Calculated properties

With PBEsol on r²SCAN geometries, we obtain for vacancy-mediated indium diffusion in molybdenum carbide Mo2C (space group Pbcn, #60) (Mo-site substitution plus Mo vacancy, a < c < b cell convention) (remark: the same calculation in r2SCAN missed its lab check) an activation energy of diffusion at a fixed vacancy concentration of 2.58 eV.
Calculations on Ta migration by the vacancy mechanism in AuAl2 (space group Fm-3m) (on Al's site, paired with a vacancy of Al) with PBEsol on r²SCAN geometries (remark: the same calculation in r2SCAN missed its lab check) yield an activation energy of diffusion at a fixed vacancy concentration of 1.10 eV.
With optB86b-vdW on r²SCAN geometries, we obtain for vacancy-mediated aluminum diffusion in vanadium nitride VN (space group P-6m2, #187) (Al substituting for N together with an N vacancy as the initial state, whose lowest-energy solute-vacancy complex places Al on an V site) (remark: the same calculation in r2SCAN missed its lab check; a structure wasn't relaxed in its final electronic state; an upper bound) an activation energy of diffusion at a fixed vacancy concentration of 2.14 eV.
Calculations on vacancy-mediated osmium diffusion in tantalum nitride Ta2N (space group P-31m, #162) (substitutional on the Ta site, paired with V_Ta) with RPBE on r²SCAN geometries (remark: the same calculation in r2SCAN missed its lab check) yield an activation energy of diffusion at a fixed vacancy concentration of 2.65 eV.
Calculations on vacancy-mediated bismuth diffusion in NiAl intermetallic (space group Pm-3m, #221) (Bi substituting for Ni together with an Ni vacancy as the initial state, whose lowest-energy solute-vacancy complex places Bi on an Al site) with optB86b-vdW on r²SCAN geometries (remark: the same calculation in r2SCAN missed its lab check; may not be converged with the cell's size; an upper bound) yield an activation energy of diffusion at a fixed vacancy concentration of 1.64 eV.
Calculations on Pt migration by the vacancy mechanism in Mo3Al (space group Pm-3n) (on Mo's site, paired with a vacancy of Mo) with optB86b-vdW on r²SCAN geometries (remark: the same calculation in r2SCAN missed its lab check; an upper bound) yield an activation energy of diffusion at a fixed vacancy concentration of 2.33 eV.
With r2SCAN, we obtain for vacancy-mediated osmium diffusion in tantalum nitride TaN (space group P-6m2, #187) (substitutional on the N site, paired with V_N) (remark: this method missed its lab check; may not be converged with the cell's size) an activation energy of diffusion at a fixed vacancy concentration of 1.57 eV.
Calculations on Pd migration by the vacancy mechanism in ScAl (space group Pm-3m) (on Al's site, paired with a vacancy of Al) with PBEsol on r²SCAN geometries (remark: the same calculation in r2SCAN missed its lab check; the whole cell distorts, so it may depend on the cell's size; an upper bound) yield an activation energy of diffusion at a fixed vacancy concentration of 2.43 eV.
With optB86b-vdW on r²SCAN geometries, we obtain for vacancy-mediated titanium diffusion in tantalum boride TaB2 (space group P6/mmm, #191) (substitutional on the Ta site, paired with V_Ta) (remark: the same calculation in r2SCAN missed its lab check) an activation energy of diffusion at a fixed vacancy concentration of 6.22 eV.
With PBEsol on r²SCAN geometries, we obtain for vacancy-mediated calcium diffusion in hafnium boride HfB2 (space group P6/mmm, #191) (substitutional on the Hf site, paired with V_Hf) (remark: the same calculation in r2SCAN missed its lab check; may not be converged with the cell's size) an activation energy of diffusion at a fixed vacancy concentration of 6.70 eV.
Calculations on vacancy-mediated platinum diffusion in titanium aluminum nitride Ti2AlN (space group P6_3/mmc, #194) (substitutional on the Al site, paired with V_Al) with r2SCAN (remark: this method missed its lab check) yield an activation energy of diffusion at a fixed vacancy concentration of 0.79 eV.
With RPBE on r²SCAN geometries, we obtain for In migration by the vacancy mechanism in RhAl (space group Pm-3m) (on Al's site, paired with a vacancy of Al) (remark: the same calculation in r2SCAN missed its lab check) an activation energy of diffusion at a fixed vacancy concentration of 1.77 eV.
Calculations on vacancy-mediated sodium diffusion in RuTi intermetallic (space group Pm-3m, #221) (substitutional on the Ti site, paired with V_Ti) with optB86b-vdW on r²SCAN geometries (remark: the same calculation in r2SCAN missed its lab check; may not be converged with the cell's size; an upper bound) yield an activation energy of diffusion at a fixed vacancy concentration of 2.99 eV.
With RPBE on r²SCAN geometries, we obtain for vacancy-mediated lanthanum diffusion in hafnium carbide HfC (space group Fm-3m, #225) (substitutional on the Hf site, paired with V_Hf) (remark: the same calculation in r2SCAN missed its lab check; an upper bound; a lower path may be missing) an activation energy of diffusion at a fixed vacancy concentration of 2.38 eV.